* BaSrHf2O6 (Imm2, #44): DFT-r2SCAN magnetic moment 0.0 μB/atom
* Li3Ni2In3 (I-42d, #122): DFT-r2SCAN formation energy -0.3 eV/atom
* LiPdMoF6 (P4_2nm, #102): r²SCAN+U formation energy -2.4 eV/atom
* K2Zn3Te4 (C222, #21): HSEsol formation energy -0.8 eV/atom
* TlMn3GaO8 (R-3m, #166): r²SCAN+rVV10 calculated band gap 2.0 eV
* Na4GeO4 (I-4, #82): a learned potential, on a structure that the potential relaxed and DFT didn't volume by a learned potential, on a structure that it relaxed and DFT didn't 16.32 Å³ per atom, formation energy by a learned potential, on a structure that it relaxed and DFT didn't -1.798 eV per atom, energy above rivals by a learned potential, on a structure that it relaxed and DFT didn't 181 meV per atom
* FePd (Pmmm, #47): DFT-r2SCAN largest atomic moment 3.54 μB, magnetisation 1.45 T, size of the spin polarisation at Fermi level 69 %, lead of parallel spins over the best other order 30 meV per magnetic atom [observed: FePd (CuAu (L1_0) type, ordered, P4/mmm): ordered moment 2.9 μB (for Fe, extrapolated to 0 K, neutron diffraction and magnetization); FePd (L1_0, P4/mmm): saturation magnetisation 1.382 T (298 K)]
* Zr3Ir3Bi2Sb (Imm2, #44): DFT-HSE06 calculated least direct gap 1.46 eV
* Li3Sb (Pm-3n): DFT-PBE formation energy -0.6 eV/atom
* Fe(CN)2 (P-31m): r²SCAN+rVV10 magnetic moment 0.0 μB/atom
* Li6BN3 (Cm, #8): DFT-r2SCAN density 1.94 g/cm³, cohesive energy 3.69 eV/atom
* RaPbSe2 (R-3m): r²SCANh magnetic moment 0.0 μB/atom
* Cs2FeCrS4 (C2, #5): r²SCAN+rVV10 volume 29 Å³/atom
* AuSbTe (C2/m, #12): r²SCAN+rVV10 density 9.56 g/cm³, energy above competing phases -17 meV/atom, cohesive energy 3.13 eV/atom, states at Fermi level 0.30 per eV per atom
* GdPt9 (R-3m, #166): DFT-PBE largest atomic moment 6.90 μB, magnetisation 0.47 T, size of the spin polarisation at Fermi level 1 %, lead of parallel spins over the best other order 0.0 meV per magnetic atom
* (H3O)4K3Li(SO4)4 (P1): r²SCAN+rVV10 volume 11 Å³/atom